Relaxed structures from a DFT study of the aqueous cleavage of the Si-O bond of Si(NH2)3-OSiH3 (a cluster model of silicon oxynitride) by HF with H3PO4; 3 further explicit waters, its parts already together

They can include metastable forms and fragments. Learned potentials proposed many of the starting structures.

The reactants' complex (1 F, 19 H, 3 N, 8 O, 1 P and 2 Si atoms, singlet), relaxed in B3LYP-D4 in a continuum of water:
34
pbc="F F F"
N 0.199 -3.509 -0.951
Si -0.127 -1.867 -0.801
N 1.309 -0.813 -1.17
N -0.534 -1.348 0.779
O -1.197 -1.409 -1.917
Si -2.685 -1.14 -2.57
F 1.605 -0.427 2.544
O 0.431 1.745 -0.503
P -1.005 2.16 -0.266
O -1.688 2.06 -1.72
O -1.744 1.082 0.638
O -1.248 3.507 0.345
O 3.208 -1.569 0.78
O 0.144 3.614 2.71
O 1.773 1.784 1.723
H 0.22 -3.983 -1.852
H 0.702 -4.025 -0.233
H 1.631 -0.904 -2.14
H 2.121 -1.043 -0.546
H 0.235 -1.092 1.418
H -1.201 -1.933 1.287
H -2.528 -0.252 -3.742
H -3.574 -0.521 -1.563
H -3.256 -2.439 -3.003
H 1.677 0.755 2.15
H 1.059 0.195 -1.009
H -2.625 2.315 -1.737
H -1.317 0.161 0.66
H 2.691 -1.158 1.519
H 4.063 -1.114 0.783
H -0.438 3.326 3.43
H -0.434 3.645 1.903
H 1.206 2.439 2.239
H 1.326 1.756 0.812

The products' complex (1 F, 19 H, 3 N, 8 O, 1 P and 2 Si atoms, singlet), relaxed in B3LYP-D4 in a continuum of water:
34
pbc="F F F"
N -0.87 -0.505 -2.067
Si 0.786 -0.757 -2.502
N 0.698 0.647 -3.847
N 0.901 -2.248 -1.277
O 2.744 -0.31 0.793
Si 3.377 0.974 1.627
F 1.201 -1.785 -3.712
O 0.378 -1.228 1.362
P -0.727 -0.226 1.618
O -2.079 -1.071 1.582
O -0.619 0.606 2.863
O -0.83 0.802 0.395
O -4.231 0.348 2.173
O 2.017 0.069 -1.799
O -2.72 2.131 3.562
H 1.848 -0.667 1.089
H -3.799 1.069 2.701
H 0.432 1.555 -3.451
H 1.61 0.786 -4.294
H 0.279 -3.019 -1.54
H 0.657 -1.975 -0.303
H 4.669 1.301 0.982
H 2.475 2.151 1.562
H 3.6 0.623 3.052
H -0.856 0.365 -0.508
H 0.032 0.444 -4.601
H 1.846 -2.644 -1.247
H 2.326 -0.139 -0.883
H -4.616 0.791 1.401
H -1.904 1.599 3.359
H -2.912 -0.538 1.775
H -1.467 0.072 -2.659
H -2.83 2.076 4.523
H -1.415 -1.298 -1.728

An intermediate (1 F, 19 H, 3 N, 8 O, 1 P and 2 Si atoms, singlet), relaxed in B3LYP-D4 in a continuum of water:
34
pbc="F F F"
N -0.063 2.13 0.934
Si -0.877 0.521 0.211
N -0.38 1.136 -1.554
N -1.746 -1.01 -0.563
O -1.251 -0.005 1.821
Si -2.582 0.141 2.773
F -2.327 1.393 0.065
O 2.535 0.82 1.265
P 1.856 -0.526 1.133
O 2.715 -1.666 0.667
O 1.195 -0.934 2.548
O 0.61 -0.376 0.184
O 2.433 2.09 -1.199
O -0.027 -1.49 -2.843
O 2.203 -2.66 -1.792
H 2.089 -3.616 -1.68
H -0.084 2.937 0.304
H -1.031 1.82 -1.95
H 0.564 1.563 -1.54
H -1.27 -1.352 -1.416
H -2.725 -0.831 -0.806
H -2.31 -0.599 4.029
H -3.78 -0.442 2.117
H -2.859 1.562 3.105
H -0.232 -1.927 -3.682
H -0.545 2.424 1.788
H -0.305 0.353 -2.222
H 2.591 1.628 -0.34
H 0.246 -0.651 2.555
H 3.01 1.639 -1.834
H -1.744 -1.79 0.101
H 0.926 1.968 1.188
H 2.382 -2.312 -0.877
H 0.783 -1.94 -2.49

An intermediate (1 F, 19 H, 3 N, 8 O, 1 P and 2 Si atoms, singlet), relaxed in B3LYP-D4 in a continuum of water:
34
pbc="F F F"
N -0.885 2.093 0.268
Si -0.587 0.998 -1.067
N -2.541 0.802 -1.293
N -0.498 -0.725 -0.724
O -0.514 1.545 -2.626
Si 0.672 2.027 -3.665
F 1.124 1.155 -0.826
O -1.171 -1.419 1.699
P -0.911 -0.521 2.962
O -1.609 -1.027 4.165
O -1.362 0.94 2.604
O 0.648 -0.5 3.219
O 2.401 -2.596 0.044
O 0.302 -3.884 1.376
O 2.318 -0.083 1.237
H -1.727 2.669 0.227
H -0.097 2.702 0.496
H -3.015 0.437 -0.46
H -2.989 1.696 -1.519
H -1.148 -1.327 -1.232
H 1.253 -0.303 2.437
H 1.379 3.222 -3.145
H 0.012 2.37 -4.947
H 1.651 0.937 -3.895
H 0.435 -1.129 -0.822
H -0.269 -3.12 1.58
H -2.773 0.169 -2.065
H -1.134 1.336 1.671
H 3.275 -3.003 0.137
H 2.476 -1.719 0.487
H -0.877 -1.078 0.738
H 1.07 -3.479 0.913
H 3.137 0.353 1.518
H 1.955 0.464 0.506

An intermediate (1 F, 19 H, 3 N, 8 O, 1 P and 2 Si atoms, singlet), relaxed in B3LYP-D4 in a continuum of water:
34
pbc="F F F"
N 0.855 -1.702 1.364
Si 0.699 -1.713 -0.555
N 1.46 -0.165 -0.646
N 0.543 -1.78 -2.479
O -0.923 -1.865 -0.437
Si -2.438 -2.355 -0.08
F 1.547 -3.112 -0.6
O -0.499 0.751 1.941
P -1.373 1.558 1.003
O -0.691 1.52 -0.458
O -1.31 3.109 1.394
O -2.817 1.192 0.897
O 2.094 1.506 2.042
O 1.191 4.032 1.535
O -1.451 0.339 -2.908
H -1.343 0.994 -3.613
H 1.818 -1.626 1.708
H 1.89 0.135 -1.52
H 0.136 0.946 -0.505
H 1.429 -1.686 -2.985
H 0.126 -2.665 -2.784
H -2.697 -2.201 1.372
H -3.408 -1.547 -0.852
H -2.588 -3.785 -0.448
H 1.516 4.322 0.669
H 0.324 -0.888 1.733
H 2.008 0.185 0.141
H -0.38 3.483 1.436
H 1.149 1.201 2.077
H 2.441 1.375 2.936
H -0.093 -1.027 -2.804
H 0.462 -2.547 1.79
H -1.329 0.842 -2.075
H 1.654 3.173 1.713

An intermediate (1 F, 19 H, 3 N, 8 O, 1 P and 2 Si atoms, singlet), relaxed in B3LYP-D4 in a continuum of water:
34
pbc="F F F"
N -0.907 1.037 0.192
Si 0.665 0.646 -0.869
N 1.808 0.94 0.688
N 2.303 0.396 -1.909
O -0.288 0.403 -2.271
Si -0.853 1.336 -3.483
F 0.809 2.327 -1.141
O 0.42 -1.969 1.954
P -1.025 -1.726 2.579
O -1.376 -3.148 3.257
O -0.947 -0.757 3.723
O -2 -1.414 1.47
O 0.096 1.615 2.944
O 0.671 -1.025 -0.436
O -1.607 -2.515 -0.98
H -0.72 1.572 1.049
H -0.277 0.773 3.317
H 2.37 0.114 0.915
H 2.462 1.714 0.537
H 2.117 -0.242 -2.688
H 2.648 1.27 -2.319
H -1.767 2.398 -2.981
H -1.612 0.47 -4.42
H 0.25 1.989 -4.238
H 0.542 -1.584 1.019
H 1.284 1.175 1.552
H 3.084 -0.015 -1.388
H -0.049 -1.541 -0.861
H 0.436 2.119 3.698
H -2.235 -2.104 -1.592
H -1.49 -3.868 2.613
H -1.579 1.586 -0.35
H -1.84 -2.15 -0.087
H -1.395 0.18 0.505

An intermediate (1 F, 19 H, 3 N, 8 O, 1 P and 2 Si atoms, singlet), relaxed in B3LYP-D4 in a continuum of water:
34
pbc="F F F"
N -0.076 1.793 1.59
Si 1.302 1.889 0.405
N 0.213 2.969 -0.716
N 2.335 0.771 1.577
O 1.498 0.813 -0.779
Si 1.945 -0.094 -2.074
F 2.344 3.108 0.638
O -3.408 -0.734 -0.754
P -2.042 -0.07 -0.677
O -1.996 1.365 -1.175
O -1.454 -0.199 0.754
O -1.036 -0.878 -1.659
O -0.544 -3.336 -0.594
O 0.652 -1.693 1.443
O -3.235 -3.279 0.088
H 0.189 1.593 2.561
H -0.675 2.625 1.622
H 0.695 3.205 -1.59
H -0.174 -1.185 1.21
H 3.274 0.612 1.193
H 2.471 1.135 2.527
H 1.169 0.295 -3.27
H 1.781 -1.529 -1.769
H 3.382 0.184 -2.327
H -3.364 -2.342 -0.236
H -0.737 0.941 1.259
H -0.654 2.422 -0.974
H 1.887 -0.163 1.656
H -1.476 -3.434 -0.284
H -0.056 -2.966 0.172
H -3.771 -3.829 -0.502
H 0.488 -2.05 2.328
H -0.088 3.859 -0.303
H -0.84 -1.799 -1.341

The reactants' complex (1 F, 19 H, 3 N, 8 O, 1 P and 2 Si atoms, singlet), relaxed in B3LYP-D4 in a continuum of water:
34
pbc="F F F"
N 0.301 -3.694 0.645
Si -0.135 -2.134 0.204
N 1.255 -1.203 -0.526
N -0.598 -1.093 1.484
O -1.231 -2.198 -0.975
Si -2.397 -1.627 -1.992
F 3.086 -1.041 1.6
O 0.834 1.536 -0.393
P -0.488 2.199 -0.051
O -1.016 3.058 -1.277
O -1.61 1.061 0.076
O -0.494 3.083 1.163
O 0.589 1.985 3.383
O -0.583 2.001 -3.67
O 2.527 1.26 1.655
H 0.829 -3.885 1.494
H 0.357 -4.458 -0.025
H 1.519 -1.548 -1.457
H 2.095 -1.269 0.082
H 0.148 -0.652 2.027
H -1.305 -1.446 2.132
H -1.827 -0.566 -2.851
H -3.532 -1.096 -1.206
H -2.846 -2.76 -2.831
H 1.948 1.409 0.852
H 1.049 -0.171 -0.608
H -0.871 2.644 -2.178
H -1.316 0.298 0.661
H 0.806 2.687 4.015
H 0.131 2.44 2.626
H -0.952 2.544 -4.385
H -1.036 1.146 -3.751
H 2.839 0.004 1.663
H 1.923 1.484 2.414
